## Ba₂Co₂Zn [R3̄m, #166]
rMS-RPBEl results
net magnetic moment: 0.47 μB per atom

## CCo₂RuSc [P4/mmm, #123]
WC results
net magnetic moment: 0.19 μB per atom

## Hf₂Se₄Te₂V [P3m1, #156]
LDA results
net magnetic moment: 0.13 μB per atom

## LuCo4Au [F-43m]
vdW-DF results
net magnetic moment: 0.92 μB per atom

## F₆FeIn [P1̄, #2]
PBEsol results
net magnetic moment: 0.00 μB per atom

## Fe₆GeZn [P4/mmm, #123]
LDA (VWN) results
net magnetic moment: 1.72 μB per atom

## CaCoCu₂O₄ [P4/mmm, #123]
PBEsol+SOC results
net magnetic moment: 0.19 μB per atom

## Ge₂LaMnPd [I4̄m2, #119], biaxial ε_∥ = +2%, (110) plane
GAM results
net magnetic moment: 0.85 μB per atom

## CrF₆Sb [R3̄, #148]
PBEsol+U results
net magnetic moment: 0.38 μB per atom

## Co₃NPt [Pm3̄m, #221]
BEEF-vdW results
net magnetic moment: 1.05 μB per atom

## vanadium(II) chloride (VCl₂) [C2/m, #12]
LDA (VWN) results
net magnetic moment: 0.00 μB per atom

## AuMnS2 [R-3m], on the lattice of AuCoS2
TASK results
net magnetic moment: 0.98 μB per atom